First-principles data

| Formula | Symmetry | Case | Theory | Remark | Result |
|---|---|---|---|---|---|
| (110)-oriented NaO2Cl surface | C2/c | d_slab = 12.9 Å | r²SCAN+rVV10 | - | E_vac − E_CBM 2.18 eV |
| ordered HfS1.5Te0.5 | C2/m | two-dimensional structure, 2-layer slab | rVV10 | - | calculated band gap 0.00 eV |
| Sc4Cu2ZnAl intermetallic | R-3m | (11-20) slab, d_slab = 9.3 Å | r²SCAN | - | work function 3.70 eV |
| ZnSnP2 (zinc tin phosphide) | Fdd2 | - | rSCAN | - | hole effective mass (harmonic mean over directions) 0.185 m_e |
| La7BiSb2N2 | I4/mmm | - | r²SCAN+SOC | doubtful: it includes the strain energy of another functional's geometry | ΔE_f -1.24 eV/atom |
| La4Ni6Pt2SiGe7 | I-42m | - | HSE | - | DOS within ~0.4 eV of E_F 0.438 states/eV per atom; mixing enthalpy with respect to P-4m2 La2Ni3PtGe4 and P-4m2 La2Ni3PtSi4 1.729 meV atom⁻¹ |
| Pd8In2Bi intermetallic | Cmmm | point defect Sn_In, 1 in every 6 substituted | r²SCAN+SOC | doubtful: it includes the strain energy of another functional's geometry | energy of substitution -0.03 eV |
| (100)-oriented In2BP3 surface | I-4m2 | d_slab = 7.5 Å | LDA | doubtful: it includes the strain energy of another functional's geometry | surface energy γ 0.70 J m-2 |
| Zr4CN3 | P-1 | neutral point defect C_N (site 3 of 3), 32-atom cell, chemical potentials of the pure elements | GGA-PBEsol | - | formation energy E_f 1.76 eV |
| Cu2HfS3 (copper hafnium sulfide) | C2/m | - | PET-MAD-S 1.6+D3(BJ) (machine-learned potential) | - | cell volume per atom 18.0 Å³ per atom |
| H6Cu3NiO6Cl2 | R-3m | neutral point defect O_i, 36 atoms/cell | LDA | - | total magnetic moment per cell 2.023 Bohr magnetons; maximum spin magnetic moment on a single atom 1.353 Bohr magnetons |
| Fe3PtNi4 intermetallic | R-3m | neutral point defect Ni_Fe, 32 atoms/cell | HSE | doubtful: the cells may be in different spin or electronic states, so their differences needn't come from the stated change | DOS within ~0.4 eV of E_F 0.233 states/eV per atom; spin polarisation of the electronic states near the Fermi level -25.14 %; total magnetic moment per cell 51.37 Bohr magnetons; maximum spin magnetic moment on a single atom 3.380 Bohr magnetons |
| Ti5Sb3 (titanium antimonide) | I4/mcm | (101) slab, d_slab = 7.2 Å | HSE | - | DOS within ~0.2 eV of E_F 0.509 states/eV per atom |
| BaOsCoO6 (barium osmium cobalt oxide) | P312 | - | HISS | - | calculated max. energy gap near E_F 2.287 eV; calculated energy separation between the highest filled and lowest empty states 2.287 eV; maximum spin magnetic moment on a single atom 0.573 Bohr magnetons |
| Al8GaB15P24 | P3m1 | - | HSE | - | lattice parameter a 6.827 angstrom; length of lattice vector c 17.44 angstrom |
| Ni2Sn3 intermetallic | P63/mmc | - | r²SCAN | - | DOS within ~0.4 eV of E_F 0.322 states/eV per atom |
| ordered K0.4Li0.6I | C2/m | neutral point defect Vac_Li (4-fold site), 30 atoms/cell | r²SCAN | - | mean outward relaxation of the nearest neighbours around the defect 0.014 angstrom; largest host-atom relaxation distance 0.223 angstrom |
| PdAu8 intermetallic | I4/mmm | - | GGA-PBEsol | - | DOS within ~0.2 eV of E_F 0.290 states/eV per atom; Hill shear modulus 27.29 GPa; Young's modulus (Voigt–Reuss–Hill average) 77.90 GPa; single-crystal elastic constant C11 224.5 GPa; single-crystal elastic constant C12 147.6 GPa; single-crystal elastic constant C13 167.7 GPa |
| MnCu3Al4 intermetallic | P4/mmm | neutral point defect Vac_Cu (8-fold site), 32 atoms/cell | r²SCAN | - | mean outward relaxation of the nearest neighbours around the defect -0.092 angstrom; largest host-atom relaxation distance 0.124 angstrom |
| Ba3SSe2 | C2/c | neutral point defect Vac_Se (site 1 of 2), 36 atoms/cell | LDA | - | calculated energy separation between the highest filled and lowest empty states 0.000 eV |
| SrMg4La5 | P4/mmm | Zr substituting for La (8-fold site), 1 in 20 | r²SCAN | - | DOS within ~0.4 eV of E_F 1.094 states/eV per atom |
| SnPbSi4Ge6 | C2 | - | rVV10 | - | mixing enthalpy with respect to C2221 SnSi2Ge3 and C2221 PbSi2Ge3 1.307 meV atom⁻¹ |
| Ti3Fe8Al intermetallic | R3m | neutral point defect Vac_Ti (next to 1 Al, 12 Fe and 3 Ti), 36 atoms/cell | GGA-PBEsol | doubtful | DOS within ~0.4 eV of E_F 0.934 states/eV per atom; spin polarisation of the electronic states near the Fermi level 0.96 %; total magnetic moment per cell 31.85 Bohr magnetons; maximum spin magnetic moment on a single atom 1.634 Bohr magnetons |
| Ga3Al2BAs6 | P1 | point defect Ge_Al (site 1 of 2), 1 in every 4 substituted | GGA-PBEsol | - | energy of substitution 1.39 eV |
| Rb2CdFCl3 | Immm | - | r²SCAN+D3(BJ)-ATM | - | conduction-band effective mass 0.48 m_e |
| Mg2PN3 | Cmc21 | Re substituting for Mg, 1 in 16 | WC | - | total magnetic moment per cell 3 Bohr magnetons |
| ordered Cd0.4Zn0.6Se | I-4m2 | point defect Ga_Zn (site 1 of 2), 1 in every 9 substituted | HSE | doubtful: it includes the strain energy of another functional's geometry | energy of substitution 1.62 eV |
| Hf2TiRu4Al intermetallic | Pmmm | - | WC | - | DOS within ~0.4 eV of E_F 0.375 states/eV per atom |
| Nb2RhCo2 intermetallic | P4/mbm | - | SevenNet-0 (machine-learned potential) | - | lowest zone-center optical phonon frequency (negative if imaginary) 78.25 cm⁻¹ |
| CuGe4 (copper germanide) | P3121 | - | optPBE-vdW | doubtful: it includes the strain energy of another functional's geometry | ΔE_f 0.24 eV/atom |
| AcFI2 | - | two-dimensional structure | TASK | - | IP 7.20 eV |
| (100)-oriented KNaCdSnS4 surface | I-4 | d_slab = 10.5 Å | SCAN+rVV10 | doubtful: it includes the strain energy of another functional's geometry | surface energy γ 0.44 J m-2 |